Computed values

r²SCAN ΔSCF on r²SCAN+rVV10 geometries run on bare Si(111), with adatoms and rest atoms (2×2), surface Si atom (bonded to 3 Si, and to C of the adsorbate; 1.3 Å below the adsorbate-free surface's top heavy atom) beside reacted CO (inserted into a surface Si-Si bond), coverage 0.65 per nm² (remark: the real surface's full reconstruction is left out; other products may be lower) finished: Si 2p3/2 BE (vs. E_vac of the adsorbate-free surface, one-point calibration to experiment) = 104.20 eV, binding energy offset of the silicon 2p3/2 photoemission peak from the substrate's own peak = 0.13 eV, Si 2p3/2 initial-state shift vs. the substrate line = 0.11 eV, final-state relaxation term in BE(Si 2p3/2) − BE(substrate Si 2p3/2) = 0.02 eV
RPBE ΔSCF on r²SCAN+rVV10 geometries run on bare Pnma-NiSi(010) (shortest cell edge along b), surface Si atom (bonded to 4 Ni and Si, and to N of the adsorbate; level with the adsorbate-free surface's top heavy atom; one of 3 alike) beside intact adsorbed W(NtBu)2(NMe2)2, 0.44 nm⁻² coverage (remark: its lab check passed, but had no case like this; the thin slab distorts; the surface is metastable, as it has a lower form; partly dissociated, with a bond stretched by over 18%) finished: Si 2p3/2 binding energy (referenced to the Fermi level, calibrated to one measured line) = 99.75 eV, binding energy offset of the silicon 2p3/2 photoemission peak from the substrate's own peak = 0.07 eV
HSE06 ΔSCF on r²SCAN+rVV10 geometries run on clean, dimerized Si₀.₅Ge₀.₅(100) with p(2x2) dimer buckling, surface Si atom (bonded to 2 Ge, and to O and Ru of the adsorbate; 0.1 Å below the adsorbate-free surface's top heavy atom) beside reacted RuO4 (split into ORu (on Ge and Si), 2 × O (on Ge and Si) and O (on Si)), 0.82 nm⁻² coverage (remark: its lab check passed, but had no case like this; one random arrangement of the alloy; other products may be lower) finished: Si 2p3/2 BE (vs. E_vac of the adsorbate-free surface, one-point calibration to experiment) = 105.37 eV, binding energy offset of the silicon 2p3/2 photoemission peak from the substrate's own peak = 1.15 eV